Simulation summary

compound  space group  system  theory  remark  result
diamond cubic Si  Fd-3m  interstitial P  r²SCAN with HSE06 band edges  -  unpaired electrons (charge +1) 0.00; unpaired electrons (charge 0) 1; unpaired electrons (charge -1) 0.00
AgCaS<sub>3</sub>Sc  No. 11  vacant Ag site  r²SCAN with HSE06 band edges  further charges may be stable  unpaired electrons (charge 0) 1; unpaired electrons (charge -1) 0.00
AlCa<sub>3</sub>N<sub>3</sub>  No. 14  antisite Al on the N sublattice, site 4e at 0.34 0.07 0.68  r²SCAN with HSE06 band edges  -  unpaired electrons (charge +4) 0.00; unpaired electrons (charge +3) 1; unpaired electrons (charge +1) 1; unpaired electrons (charge 0) 0.00; unpaired electrons (charge -1) 1; unpaired electrons (charge -2) 0.00
Ga<sub>2</sub>GeNa<sub>2</sub>O<sub>6</sub>  No. 12  antisite Na on the Ga sublattice  r²SCAN with HSE06 band edges  further charges may be stable  unpaired electrons (charge -1) 1; unpaired electrons (charge -2) 0.00
Na2HfSi2O7  P-1  Hf on Si's site, site 2i at 0.19 0.56 0.66  r²SCAN with HSE06 band edges  -  unpaired electrons (charge +1) 1; unpaired electrons (charge 0) 0.00; unpaired electrons (charge -1) 1; unpaired electrons (charge -2) 0.00
LaCuS2  P21/c  S vacancy, site 4e at 0.42 0.12 0.72  r²SCAN with HSE06 band edges  further charges may be stable  unpaired electrons (charge +2) 0.00; unpaired electrons (charge 0) 0.00; unpaired electrons (charge -1) 1; unpaired electrons (charge -2) 0.00
Ba<sub>4</sub>Hf<sub>3</sub>O<sub>10</sub>  No. 139  vacant Ba site, site 4e at 0 0 0.3  r²SCAN with HSE06 band edges  further charges may be stable  unpaired electrons (charge +2) 0.00; unpaired electrons (charge -1) 1; unpaired electrons (charge -2) 0.00
AgAlSe<sub>4</sub>Zn<sub>2</sub>  No. 121  antisite Zn on the Al sublattice  r²SCAN with HSE06 band edges  -  unpaired electrons (charge +1) 0.00; unpaired electrons (charge 0) 1; unpaired electrons (charge -1) 0.00
strontium selenite  No. 11  Sr-site Ni  r²SCAN with HSE06 band edges  -  unpaired electrons (charge 0) 2; unpaired electrons (charge -1) 1; unpaired electrons (charge -2) 0.00
GeRb<sub>2</sub>S<sub>3</sub>  No. 12  vacant S site, site 4i at 0.39 0 0.59  r²SCAN+rVV10 with HSE06 band edges  further charges may be stable  unpaired electrons (charge +2) 0.00; unpaired electrons (charge +1) 1; unpaired electrons (charge 0) 0.00
LaLuO3  Pnma  interstitial Lu  r²SCAN with HSE06 band edges  -  unpaired electrons (charge +3) 0.00; unpaired electrons (charge +2) 1; unpaired electrons (charge -1) 0.00
magnesium orthotellurate  No. 146  O-site C, site 9b at 0.04 0.7 0.77  r²SCAN with HSE06 band edges  further charges may be stable  unpaired electrons (charge +4) 0.00; unpaired electrons (charge +3) 1; unpaired electrons (charge +2) 0.00; unpaired electrons (charge 0) 2; unpaired electrons (charge -1) 1
rhombohedral yttrium oxyfluoride  -  Y-site Zr  r²SCAN with HSE06 band edges  -  unpaired electrons (charge +1) 0.00; unpaired electrons (charge 0) 1; unpaired electrons (charge -1) 0.00; unpaired electrons (charge -2) 1; unpaired electrons (charge -3) 0.00
Cd<sub>2</sub>Se<sub>3</sub>Zn  No. 44  vacant Cd site  r²SCAN+rVV10 with HSE06 band edges  -  unpaired electrons (charge +2) 0.00; unpaired electrons (charge -1) 1; unpaired electrons (charge -2) 0.00
CaO<sub>7</sub>P<sub>2</sub>Pd  No. 74  O-site C, site 16j at 0.22 0.14 0.44  r²SCAN with HSE06 band edges  further charges may be stable  unpaired electrons (charge 0) 0.00; unpaired electrons (charge -1) 1
ClGaTe  No. 58  Te-site N  r²SCAN+rVV10 with HSE06 band edges  further charges may be stable  unpaired electrons (charge 0) 1; unpaired electrons (charge -1) 0.00
BBa<sub>3</sub>O<sub>3</sub>P  No. 194  antisite O on the P sublattice  r²SCAN with HSE06 band edges  -  unpaired electrons (charge +1) 0.00; unpaired electrons (charge 0) 1; unpaired electrons (charge -1) 0.00
columbite-type zinc metavanadate  -  vacant vanadium site  r²SCAN with HSE06 band edges  -  unpaired electrons (charge -5) 0.00
3R-WS2  R3m  S on W's site  r²SCAN+rVV10 with HSE06 band edges  -  unpaired electrons (charge 0) 0.00; unpaired electrons (charge -1) 1; unpaired electrons (charge -2) 0.00
Ba2YAlSe5  P-1  Mg on Y's site  r²SCAN+rVV10 with HSE06 band edges  -  unpaired electrons (charge +1) 0.00; unpaired electrons (charge 0) 1; unpaired electrons (charge -1) 0.00
moskvinite KNa<sub>2</sub>O<sub>15</sub>Si<sub>6</sub>Y  -  Si-site Al, site 16j at 0.17 0.15 0.47  r²SCAN with HSE06 band edges  -  unpaired electrons (charge 0) 1; unpaired electrons (charge -1) 0.00
AcBi<sub>3</sub>S<sub>6</sub>  No. 11  Bi-site Eu, site 2e at 0.81 0.25 0.52  r²SCAN+rVV10 with HSE06 band edges  -  unpaired electrons (charge 0) 6; unpaired electrons (charge -1) 7
Al<sub>4</sub>O<sub>8</sub>Ti  No. 12  O-site F, site 4i at 0.17 0 0.23  r²SCAN with HSE06 band edges  further charges may be stable; Its formation energy is below zero at every Fermi level, so either the crystal takes up this defect in bulk, or a competing phase that would limit it isn't listed  unpaired electrons (charge +1) 0.00; unpaired electrons (charge 0) 1
AgAuBa<sub>4</sub>O<sub>6</sub>  No. 63  antisite Ba on the Au sublattice  r²SCAN with HSE06 band edges  further charges may be stable  unpaired electrons (charge 0) 1; unpaired electrons (charge -1) 0.00
ordered Mg<sub>0.2</sub>Cd<sub>0.8</sub>Se  No. 82  interstitial Se  r²SCAN+rVV10 with HSE06 band edges  -  unpaired electrons (charge +2) 0.00; unpaired electrons (charge +1) 1; unpaired electrons (charge 0) 0.00
orthorhombic BaF2  Pnma  Sr on Ba's site  r²SCAN with HSE06 band edges  further charges may be stable  unpaired electrons (charge +1) 1; unpaired electrons (charge 0) 0.00
wurtzite zinc selenide  No. 186  Zn-site Cu  r²SCAN with HSE06 band edges  further charges may be stable  unpaired electrons (charge 0) 1; unpaired electrons (charge -1) 0.00
YSi3N5  P212121  Y vacancy  r²SCAN with HSE06 band edges  -  unpaired electrons (charge -2) 1; unpaired electrons (charge -3) 0.00
BeCd<sub>3</sub>Te<sub>4</sub>  No. 121  Cd-site Ni, site 2a at 0 0 0  r²SCAN+rVV10 with HSE06 band edges  -  unpaired electrons (charge 0) 2; unpaired electrons (charge -1) 1
defect chalcopyrite ZnGa2Te4  I-4  Cr on Zn's site  r²SCAN+rVV10 with HSE06 band edges  further charges may be stable  unpaired electrons (charge +1) 3; unpaired electrons (charge 0) 4; unpaired electrons (charge -1) 5
ordered Sr<sub>0.5</sub>Ca<sub>0.5</sub>CO<sub>3</sub>  No. 26  vacant O site, site 2b at 0.5 0.15 0.88  r²SCAN with HSE06 band edges  -  unpaired electrons (charge +2) 0.00; unpaired electrons (charge +1) 1; unpaired electrons (charge 0) 0.00; unpaired electrons (charge -1) 1; unpaired electrons (charge -2) 0.00
GeNbRh  No. 216  Ge-site B  r²SCAN with HSE06 band edges  further charges may be stable  unpaired electrons (charge 0) 1; unpaired electrons (charge -1) 0.00